Calculated properties

r²SCAN gives La4SiO8 in No. 62 a Si–O nearest-neighbor distance of 1.64 Å and a La–O nearest-neighbor distance of 2.27 Å. r²SCAN + SOC gives electrons in BeAlSiO4(OH) in P21/c a Seebeck coefficient (1e+18 cm⁻³ doping, 600 K) of -489 μV/K, a Seebeck coefficient (1e+19 cm⁻³ doping, 600 K) of -294 μV/K and a Seebeck coefficient (1e+20 cm⁻³ doping, 600 K) of -122 μV/K. r²SCAN + SOC gives holes in SnZrO4 in No. 88 a Seebeck coefficient (1e+18 cm⁻³ doping, 600 K) of 866 μV/K, a Seebeck coefficient (1e+19 cm⁻³ doping, 600 K) of 667 μV/K, a Seebeck coefficient (1e+20 cm⁻³ doping, 600 K) of 470 μV/K and a Seebeck coefficient (1e+21 cm⁻³ doping, 600 K) of 278 μV/K. r²SCAN gives HoNaRb2F6 in No. 87 a Ho–F nearest-neighbor distance of 2.15 Å, a Na–F nearest-neighbor distance of 2.27 Å and a Rb–F nearest-neighbor distance of 2.96 Å. r²SCAN predicts that BaGeB2O6 in No. 148 (at 600 K) has a median group speed of heat-carrying modes in the direction of best heat conduction of 2.5 km/s and a median lifetime of heat-carrying phonons along the direction of highest thermal conductivity of 3.9 ps. r²SCAN + SOC gives holes in t-sodium thiophosphate a max. power factor/τ (T = 300 K) of 14 ×10¹⁰ W/(m K² s), a max. power factor/τ (T = 600 K) of 36 ×10¹⁰ W/(m K² s) and a max. power factor/τ (T = 900 K) of 47 ×10¹⁰ W/(m K² s). r²SCAN gives HgCu2SiSe2S2 in No. 5 an average electronic dielectric constant of 9.63. r²SCAN predicts that GeSe2O6 in No. 14 has a frequency ω of the strongest infrared-active mode of 685 cm⁻¹, an absolute infrared intensity of the most intense band of 1544 km/mol, a total IR intensity of 6058 km/mol and a highest polar LO phonon frequency of 850 cm⁻¹. r²SCAN gives AlNb4C3 in No. 194 (at 300 K) a v_median of heat carriers along the axis of smallest κ of 1.6 km/s and a median lifetime of phonons carrying heat along the worst-conducting direction of 31 ps. r²SCAN + SOC gives holes in Zn2SrN2 in No. 164 (remark: The undoped crystal's own electrons and holes change the coefficient by 10 μV/K or more up to 10¹⁸ per cm³ at 900 K, and the second set's often at heavier doping and lower temperature too. Those values hang on the gap, and on giving electrons and holes the same relaxation time. r2SCAN usually makes a gap too narrow. HSE06 gives these bands a gap of 1.65 eV) a Seebeck coefficient (1e+18 cm⁻³ doping, 900 K) of 620 μV/K, a Seebeck coefficient (1e+19 cm⁻³ doping, 900 K) of 524 μV/K, a Seebeck coefficient (1e+20 cm⁻³ doping, 900 K) of 330 μV/K and a Seebeck coefficient (1e+21 cm⁻³ doping, 900 K) of 158 μV/K. r²SCAN gives Ru2Eu5O12 in No. 12 (at 600 K) a phonon thermal conductivity of 4.2 W m-1 K-1, a kL (no isotope scattering) of 4.2 W m-1 K-1, a lattice contribution to the thermal conductivity with 100 nm grains of 3.1 W m-1 K-1, a lattice thermal diffusivity (D_lat) of 1.5 mm²/s, a volumetric heat capacity at constant volume of 2.83 MJ/(m³ K) and a heat-capacity-weighted anharmonic linewidth (% of frequency) of 2.9. r²SCAN + SOC gives Ti3O3N2 in No. 63 a relaxation-time-normalized electrical conductivity of the undoped crystal at 900 K of 6.1e-05 ×10¹⁸ per Ω m s.